## O vacancy in a TiN(001)/amorphous ZrO₂/TiN(001) stack, site in the amorphous ZrO₂ film with 4 Zr bonds, 9.4 Å from the electrode's outermost plane at interface 2, 8.6×10¹³ cm⁻²
LAK results
remark: one site in one model
number of electrons transferred from the defect to the electrode (Bader): 0.24

## O vacancy in a stack of orthorhombic Hf0.5Zr0.5O2 between W(001) electrodes, mixed W/Zr site (1 W, 2 Zr), 1.9 Å from the electrode's outermost plane at interface 2, 7.5×10¹³ cm⁻²
DFT (PBEsol) results
remark: one site in one model
number of electrons transferred from the defect to the electrode (Bader): 0.52